r2SCAN run on trigonal Sr3Ag2Sn2P4 (P-3m1) finished: lowest optical phonon at the zone centre (negative if imaginary) = -29.39 cm⁻¹
r2SCAN run on tetragonal Na2MgSiTe4 (I-42m), constrained to the Na2MgSiSe4 lattice finished: lowest optical phonon at the zone centre (negative if imaginary) = 70.40 cm⁻¹
HSE12s run on tetragonal Nb5Mo3 (P4/mmm) finished: lowest optical phonon at the zone centre (negative if imaginary) = 38.71 cm⁻¹
MACE-MPA-0 (machine-learned potential) run on trigonal BaSr2ZnSi2O8 (P-3m1) finished: lowest optical phonon at the zone centre (negative if imaginary) = -72.01 cm⁻¹